DFT results

gas-phase reaction Hf(MeCp)2(CH3)2 + SiH3NHSiH3 → Hf(N(SiH3)2)(MeCp)2(CH3) + CH4, second reactant: a molecular model of an imide bridge; surface modeled: silicon nitride by ωB97X-D3(BJ) → length of the new hafnium–nitrogen bond in the first reaction product 2.10 Å, MBO(Hf–N) for the new bond in the first product 0.83, Hirshfeld charge q(Hf) in the first product 0.57 e, length of the newly formed H–C bond in the second product 1.10 Å, Mayer bond order (MBO) of the newly formed H–C bond in the second product 1.00
gas-phase reaction HfCp2Cl2 + Si(NH2)4 → Hf(NHSi(NH2)3)CpCl2 + CpH, second reactant: a molecular model of an amino group; surface modeled: silicon nitride by ωB97X-D3(BJ) (remark: the new group bends back onto the metal, which a surface may not allow) → length of the new hafnium–nitrogen bond in the first reaction product 2.07 Å, MBO(Hf–N) for the new bond in the first product 1.00, Hirshfeld charge q(Hf) in the first product 0.57 e
gaseous Hf(NH2), name: amidohafnium by ωB97X-D3(BJ) → Hf–N interatomic distance 1.996 Å
reactant complex of the gas-phase reaction Hf(N(CH3)2)3Cp + HOSiH2OSiH2OH → Hf(OSiH2OSiH2OH)(N(CH3)2)2Cp + HN(CH3)2, singlet; second reactant: a molecular model of a pair of neighbouring silanols; surface modeled: silica by ωB97X-D3(BJ) → Hf-N bond length (bond that breaks during the reaction) 2.07 Å, hafnium-nitrogen bond order from Mayer analysis for the bond that the reaction breaks 0.90, H-O bond length (bond that breaks during the reaction) 0.99 Å, hydrogen-oxygen bond order from Mayer analysis for the bond that the reaction breaks 0.82, r(Hf–O) for the bond made in the reaction 3.52 Å, Mayer bond order of the Hf–O bond formed in the reaction 0.10
gaseous Hf(NCO)4 by PBE0-D3(BJ) → Hf-N bond length (central atom to ligand) 2.006 Å, partial charge on the central Hf from IAO population analysis 1.60 e, net Bader charge on the Hf center 2.65 e
an intermediate of the gas-phase ligand exchange Hf(N(CH3)2)4 + AlH3 → HfH(N(CH3)2)3 + AlH2(N(CH3)2), singlet, with both the old and the new bonds by ωB97X-D3(BJ) → Hf-N bond length (bond that breaks during the reaction) 2.25 Å, hafnium-nitrogen bond order from Mayer analysis for the bond that the reaction breaks 0.54, Al-H bond length (bond that breaks during the reaction) 1.67 Å, aluminum-hydrogen bond order from Mayer analysis for the bond that the reaction breaks 0.62, r(Hf–H) for the bond made in the reaction 2.17 Å, Mayer bond order of the Hf–H bond formed in the reaction 0.34
the product complex of the gas-phase reaction Hf(N(CH3)2)4 + Si(OH)(NH2)3 → Hf(OSi(NH2)3)(N(CH3)2)3 + HN(CH3)2, singlet; second reactant: a molecular model of a silanol on nitride; surface modeled: silicon nitride by ωB97X-D3(BJ) → Hf-N bond length (bond that breaks during the reaction) 2.48 Å, hafnium-nitrogen bond order from Mayer analysis for the bond that the reaction breaks 0.27, H-O bond length (bond that breaks during the reaction) 2.51 Å, hydrogen-oxygen bond order from Mayer analysis for the bond that the reaction breaks 0.00, r(Hf–O) for the bond made in the reaction 2.10 Å, Mayer bond order of the Hf–O bond formed in the reaction 0.74
the second transition state in the aqueous cleavage of the Hf-N bond of Hf(NH2)3-NHHf(NH2)3 (a cluster model of a nitrogen-rich nitride of Hf) by H2O2 (keeping its O-O bond), 3 further explicit waters, etchant at 1 mol/L, a path on which the metal first binds the new group; at this point: Hf-O forms by B3LYP-D4/C-PCM → Hf-N bond distance (bond to the leaving group) 2.311 Å, magnitude of the imaginary wavenumber 63 1/cm, hafnium–oxygen separation along the forming bond 2.913 Å, angle of the bond being formed to the leaving-group bond 122 °
gaseous Hf(NMe2)3(acac), acac: acetylacetonato by PBE0-D3(BJ) → Hf-N bond length (central atom to ligand) 2.046 Å, shortest Hf-O bond length (center to ligand) 2.152 Å, maximum Hf-O distance between the central atom and its ligands 2.160 Å, partial charge on the central Hf from IAO population analysis 1.46 e, net Bader charge on the Hf center 2.56 e
first transition state in the aqueous cleavage of the Hf-N bond of Hf(OH)3-NH2 (a cluster model of the oxidised surface of a nitride of Hf) by F⁻, 3 further explicit waters, etchant at 1 mol/L, a path on which the metal first binds the new group; at this point: Hf-F forms by B3LYP-D4/C-PCM → Hf-N bond distance (bond to the leaving group) 2.398 Å, magnitude of the imaginary wavenumber 98 1/cm, hafnium–fluorine separation along the forming bond 2.835 Å, angle of the bond being formed to the leaving-group bond 65 °
second transition state in the aqueous cleavage of the Hf-N bond of Hf(OH)3-NHHf(OH)3 (a cluster model of the oxidised surface of a nitride of Hf) by F⁻, 3 further explicit waters, etchant at 1 mol/L, a path on which the metal first binds the new group; at this point: Hf-N breaks by B3LYP-D4/C-PCM → Hf-N bond distance (bond to the leaving group) 3.433 Å, magnitude of the imaginary wavenumber 85 1/cm
gaseous Hf(NMe2)(OMe), name: (dimethylamido)(methoxo)hafnium by ωB97X-D3(BJ) → Hf–N interatomic distance 2.012 Å, Hf–O interatomic distance 1.899 Å, N-Hf-O bond angle 132 °
gas-phase reaction Hf(N(CH3)2)3Cp + C6H5OH → Hf(OC6H5)(N(CH3)2)2Cp + HN(CH3)2, second reactant: a molecular model of a phenolic hydroxyl; surface modeled: an oxidised carbon mask, or a resist by ωB97X-D3(BJ) → first reactant's reacting Hf–N bond length 2.05 Å, Hf–N Mayer bond order in the first reactant (reacting bond) 1.04, atomic charge of Hf in the first reactant from Hirshfeld population analysis 0.63 e, d(H–O) of the reacting bond in the second reactant 0.96 Å, H-O Mayer BO (reacting bond, reactant 2) 0.96
second intermediate in the aqueous cleavage of the Hf-N bond of Hf(OH)3-NH2 (a cluster model of the oxidised surface of a nitride of Hf) by HF2⁻, 3 further explicit waters, etchant at 1 mol/L, a path on which the metal first binds the new group; at this point: with the bond whole and a new group other than water on the metal by B3LYP-D4/C-PCM → Hf-N bond distance (bond to the leaving group) 2.412 Å
gaseous Hf(NMe2)2(NEtMe)⁺, singlet, cation of: bis(dimethylamido)(ethylmethylamido)hafnium by ωB97X-D3(BJ) → central atom–ligand distance d(Hf–N) 1.982 Å, minimum bond angle θ(N–Hf–N) 111 °, largest nitrogen–hafnium–nitrogen bond angle 112 °
transition state in the aqueous cleavage of the Hf-N bond of Hf(OH)3-NH2 (a cluster model of the oxidised surface of a nitride of Hf) by water, 3 further explicit waters, in pure water, hydrolysis; at this point: Hf-N breaks by B3LYP-D4/C-PCM → Hf-N bond distance (bond to the leaving group) 3.270 Å, magnitude of the imaginary wavenumber 135 1/cm
third transition state in the aqueous cleavage of the Hf-N bond of Hf(NH2)3-NHHf(NH2)3 (a cluster model of a nitrogen-rich nitride of Hf) by H2O2 (keeping its O-O bond), 3 further explicit waters, etchant at 1 mol/L, a path on which the metal first binds the new group; at this point: Hf-N breaks by B3LYP-D4/C-PCM → Hf-N bond distance (bond to the leaving group) 3.248 Å, magnitude of the imaginary wavenumber 69 1/cm
an intermediate of the gas-phase reaction Hf(N(CH3)2)4 + cyclo[NHSiH2NHSiH2] → Hf(NHSiH2NHSiH2N(CH3)2)(N(CH3)2)3, singlet, with both the old and the new bonds; second reactant: a molecular model of a silazane ring of two Si; surface modeled: silicon nitride by ωB97X-D3(BJ) → Hf-N bond length (bond that breaks during the reaction) 2.30 Å, hafnium-nitrogen bond order from Mayer analysis for the bond that the reaction breaks 0.46, Si-N bond length (bond that breaks during the reaction) 1.81 Å, silicon-nitrogen bond order from Mayer analysis for the bond that the reaction breaks 0.85, r(Hf–N) for the bond made in the reaction 2.42 Å, Mayer bond order of the Hf–N bond formed in the reaction 0.35
intermediate in the aqueous cleavage of the Hf-N bond of Hf(OH)3-NH2 (a cluster model of the oxidised surface of a nitride of Hf) by HF, 3 further explicit waters, etchant at 1 mol/L, a path on which the metal first binds the new group; at this point: with the bond whole and a new group other than water on the metal by B3LYP-D4/C-PCM → Hf-N bond distance (bond to the leaving group) 2.396 Å, new-bond length d(Hf–F) 2.024 Å, angle between the newly bound group and the leaving group at the reaction center 82 °
the first transition state in the aqueous cleavage of the Hf-N bond of Hf(OH)3-NHHf(OH)3 (a cluster model of the oxidised surface of a nitride of Hf) by HF, 3 further explicit waters, etchant at 1 mol/L, a path on which the metal first binds the new group; at this point: Hf-F forms by B3LYP-D4/C-PCM → Hf-N bond distance (bond to the leaving group) 2.211 Å, magnitude of the imaginary wavenumber 89 1/cm, hafnium–fluorine separation along the forming bond 2.947 Å, angle of the bond being formed to the leaving-group bond 70 °
first transition state in the aqueous cleavage of the Hf-N bond of Hf(NH2)3-NHHf(NH2)3 (a cluster model of a nitrogen-rich nitride of Hf) by HF2⁻, 3 further explicit waters, etchant at 1 mol/L, a path on which the metal first binds the new group; at this point: Hf-F forms by B3LYP-D4/C-PCM → Hf-N bond distance (bond to the leaving group) 2.258 Å, magnitude of the imaginary wavenumber 71 1/cm, hafnium–fluorine separation along the forming bond 3.287 Å, angle of the bond being formed to the leaving-group bond 88 °
product complex of the gas-phase reaction Hf(N(CH3)2)3Cp + cyclo[NHSiH2NHSiH2] → Hf(cyclo[NSiH2NHSiH2])(N(CH3)2)2Cp + HN(CH3)2, singlet; second reactant: a molecular model of a silazane ring of two Si; surface modeled: silicon nitride by ωB97X-D3(BJ) → Hf-N bond length (bond that breaks during the reaction) 2.45 Å, hafnium-nitrogen bond order from Mayer analysis for the bond that the reaction breaks 0.35, H-N bond length (bond that breaks during the reaction) 2.52 Å, hydrogen-nitrogen bond order from Mayer analysis for the bond that the reaction breaks 0.00, r(Hf–N) for the bond made in the reaction 2.03 Å, Mayer bond order of the Hf–N bond formed in the reaction 1.17
the gas-phase reaction HfCpCl3 + cyclo[NHSiH2NHSiH2] → Hf(cyclo[NSiH2NHSiH2])CpCl2 + HCl, second reactant: a molecular model of a silazane ring of two Si; surface modeled: silicon nitride by ωB97X-D3(BJ) → length of the new hafnium–nitrogen bond in the first reaction product 2.00 Å, MBO(Hf–N) for the new bond in the first product 1.07, Hirshfeld charge q(Hf) in the first product 0.61 e, length of the newly formed H–Cl bond in the second product 1.28 Å, Mayer bond order (MBO) of the newly formed H–Cl bond in the second product 0.99